First-principles data

1. NbZrC2 (space group P4/mmm): DFT (r2SCAN) bulk modulus 270 GPa
2. Sr2CuP2O8 (space group C2/m): r2SCAN+U bulk modulus 74 GPa
3. Ti3S4 (space group P63/m): DFT (r2SCAN) bulk modulus 79 GPa
4. Sc2Ir5Ge (space group Pbam): DFT (r2SCAN) bulk modulus 238 GPa
5. ordered RuGe0.75Si0.25 (space group R3): DFT (r2SCAN) bulk modulus 194 GPa
6. InCdPS (space group R3m): DFT (r2SCAN) bulk modulus 64 GPa
7. CoBe4CuO6 (space group R-3m): r2SCAN+U bulk modulus 216 GPa
8. LaO(O2) (space group Pmmn): r2SCAN+rVV10 bulk modulus 106 GPa